First-principles data

We ran RPBE//r2SCAN+rVV10 on the reaction Ru(cymene)(chd) → Ru(cymene)* + chd* (with further changes of bonds; Ru(cymene)(chd) = (1,3-cyclohexadiene)(p-cymene)ruthenium) on bare C54-TiSi₂(001) slab (1.57 nm² cell) (remark: not checked against measurements; the slab has a lower form) and found that its reaction energy before product desorption, relative to the separated reactants is -1.15 eV.
We ran LAK ΔSCF on r2SCAN geometries on a Zn atom (neighbours O at 1.92, 2.01 and 2.13 Å; H at 1.59 Å; nearest metal Zn at 2.86 Å; 1.59 Å from the defect) at interstitial H (charge -1; as H on metal; nearest metals Zn at 1.6 Å, Zn at 1.7 Å, In at 2.9 Å, In at 3.1 Å and Zn at 3.3 Å) in a-In–Ga–Zn–O with cation ratio In:Ga:Zn = 2:1:3 (remark: not checked against measurements; a learned potential made the glass; usually not the lowest form at this charge; without the cell's charged background, about 0.2 eV higher per unit of positive charge) and found that its Zn 2p core-level shift (CLS) from the mean Zn binding energy in the pristine film is 0.40 eV.